Calculated properties

Task: estimate the r2SCAN result for monoclinic HfZr₂MoC₂N₂ (Pm, no. 6) (2/2 superlattice).
Answer: theoretical density 8.548 g cm⁻³, ⟨dNN⟩ 2.245 angstrom, unit-cell parameter a 5.534 angstrom, lattice parameter b 3.194 angstrom, length of lattice vector c 11.19 angstrom and β angle of the conventional unit cell 90.68 °

Task: estimate the rev-vdW-DF2 result for trigonal WMoSe₂TeS (P3m1, no. 156) (2/2 superlattice).
Answer: theoretical density 7.886 g cm⁻³, ⟨dNN⟩ 2.538 angstrom, unit-cell parameter a 3.323 angstrom, length of lattice vector c 26.31 angstrom, mean Te–neighbor distance (3 nearest neighbors) 2.711 angstrom and mean S–neighbor distance (3 nearest neighbors) 2.442 angstrom

Q: What does PBE+D3(BJ) give for trigonal Pt₂SeSTe₂ (P3m1, no. 156) (1/1 superlattice)?
A: The theoretical density is 9.990 g cm⁻³, the ⟨dNN⟩ is 2.577 angstrom, the unit-cell parameter a is 3.881 angstrom, the length of lattice vector c is 9.639 angstrom, the mean Se–neighbor distance (3 nearest neighbors) is 2.575 angstrom and the mean S–neighbor distance (3 nearest neighbors) is 2.512 angstrom.

Q: What does PBEsol give for orthorhombic AgAuPdSn (Pmn2₁, no. 31)?
A: The theoretical density is 12.72 g cm⁻³, the ⟨dNN⟩ is 2.856 angstrom, the unit-cell parameter a is 4.676 angstrom, the lattice parameter b is 5.033 angstrom, the length of lattice vector c is 5.881 angstrom and the mean Au–neighbor distance (12 nearest neighbors) is 2.909 angstrom.